When a Sb-on-Te substitution (Sb$_\text{Te}$) (next to 4 Cd) in MgCd$_{5}$S$_{4}$Te$_{2}$ [P3m1, #156] (on 1 of 8 sublattice sites) is calculated with r²SCAN, the lattice constant a is 4.289 Å, the lattice constant c is 21.12 Å, the mean distance from the doped site to its 4 nearest neighbours is 2.748 Å and the change in volume per atom is -0.255 %.

We ran r²SCAN on a Sn-on-Al substitution (Sn$_\text{Al}$) in BaZn$_{3}$Al$_{4}$ [P4/mmm, #123] (on 1 of 16 sublattice sites) and found that its lattice constant a is 4.406 Å, its lattice constant c is 8.451 Å, its mean distance from the doped site to its 9 nearest neighbours is 2.951 Å and its change in volume per atom is 1.486 %.

We ran r²SCAN on La$_{2}$ScZn [P4mm, #99] and found that its lattice constant a is 3.569 Å, its lattice constant c is 8.803 Å, its density is 5.749 g/cm³, its mean distance to the nearest neighbour is 3.129 Å and its shortest distance between two atoms is 2.854 Å.

When a C-on-B substitution (C$_\text{B}$) in Hf$_{4}$In$_{2}$BN [P$\bar{3}$m1, #164] (on 1 of 4 sublattice sites) is calculated with r²SCAN, the lattice constant a is 3.333 Å, the lattice constant c is 14.70 Å, the mean distance from the doped site to its 6 nearest neighbours is 2.269 Å and the change in volume per atom is -0.940 %.

When gold(II) fluoride (AuF$_{2}$) [Cmce, #64] is calculated with r²SCAN+D3(BJ), the lattice constant a is 5.954 Å, the lattice constant b is 5.890 Å and the lattice constant c is 5.199 Å.

When an Er-on-Sc substitution (Er$_\text{Sc}$) in Sc$_{2}$Co$_{3}$Ga [R$\bar{3}$m, #166] (on 1 of 8 sublattice sites) is calculated with GGA-PBEsol, the lattice constant a is 4.990 Å, the lattice constant c is 11.50 Å, the mean distance from the doped site to its 16 nearest neighbours is 2.936 Å and the change in volume per atom is 1.190 %.

When an As-on-Sb substitution (As$_\text{Sb}$) in Ni$_{2}$SnSb [Pmmn, #59] (on 1 of 8 sublattice sites) is calculated with r²SCAN, the lattice constant a is 3.945 Å, the lattice constant b is 5.061 Å, the lattice constant c is 6.735 Å, the mean distance from the doped site to its 6 nearest neighbours is 2.455 Å and the change in volume per atom is -1.113 %.

When Zr6MnCu [Cmmm] is calculated with r²SCAN, the lattice constant a is 6.500 Å, the lattice constant b is 15.10 Å, the lattice constant c is 3.245 Å, the density is 6.944 g/cm³, the mean distance to the nearest neighbour is 2.862 Å and the mean distance from Cu to its 14 nearest neighbours is 3.084 Å.

When Zr substituting for Ca in CaLaAl2Si2 [P-3m1] (1 in 4) is calculated with r²SCAN, the lattice constant a is 4.191 Å, the lattice constant c is 8.619 Å, the mean distance from the doped site to its 12 nearest neighbours is 3.141 Å and the change in volume per atom is -3.846 %.

We ran r²SCAN on a Cd-on-In substitution (Cd$_\text{In}$) in BaAuIn$_{2}$Ge [I4mm, #107] (on 1 of 10 sublattice sites) and found that its lattice constant a is 4.685 Å, its lattice constant c is 11.79 Å, its mean distance from the doped site to its 4 nearest neighbours is 2.890 Å and its change in volume per atom is -0.398 %.

When Mg$_{3}$La$_{4}$ [Cmmm, #65] is calculated with r²SCAN, the lattice constant a is 6.165 Å, the lattice constant b is 10.74 Å and the lattice constant c is 6.777 Å.

We ran HSE on ordered Cd$_{0.25}$Hg$_{0.25}$Zn$_{0.5}$S [Pm, #6] and found that its lattice constant a is 6.910 Å, its lattice constant b is 3.994 Å and its lattice constant c is 6.980 Å.

We ran HSE on ordered Cd$_{0.8}$Hg$_{0.2}$S$_{0.8}$Se$_{0.2}$ [Cm, #8] and found that its lattice constant a is 21.84 Å, its lattice constant b is 4.204 Å, its lattice constant c is 5.938 Å, its density is 5.426 g/cm³, its mean distance to the nearest neighbour is 2.559 Å and its β of the conventional cell is 105.8 °.

When a Ta-on-Sn substitution (Ta$_\text{Sn}$) in HfSnPt$_{2}$Se$_{8}$ [P$\bar{1}$, #2] (on 1 of 4 sublattice sites) is calculated with r²SCAN+rVV10, the lattice constant a is 3.754 Å, the lattice constant b is 6.508 Å, the lattice constant c is 12.09 Å, the mean distance from the doped site to its 6 nearest neighbours is 2.586 Å and the change in volume per atom is -0.178 %.

When Al substituting for Nb in Nb3Ir [Pm-3n] (1 in 24) is calculated with r²SCAN, the lattice constant a is 5.137 Å, the mean distance from the doped site to its 14 nearest neighbours is 2.971 Å and the change in volume per atom is -0.617 %.

We ran r²SCAN on a Co-on-Ru substitution (Co$_\text{Ru}$) in MgRuNi$_{2}$C [P4/mmm, #123] (on 1 of 6 sublattice sites) and found that its lattice constant a is 3.807 Å, its lattice constant c is 3.931 Å, its mean distance from the doped site to its 2 nearest neighbours is 1.863 Å and its change in volume per atom is -1.142 %.